- amorphous SiO2 with 4.1 OH per nm², C atom (in C6H14NSi; bonded to 3 H and Si; one of 2 alike) of the adsorbed product of the step O-H* + SiMe3(NC4H8) → O-SiMe2(NC4H8)* + CH4, coverage 0.69 per nm²: r2SCAN ΔSCF on r2SCAN+rVV10 geometries (remark: not checked against measurements; one small patch, and a learned potential made the glass; the surface is metastable, as it has a lower form; the product may have lower forms) core-level C 1s binding-energy shift (relative to C bonded to 3 H and Si in gaseous SiMe3(NC4H8)) 0.33 eV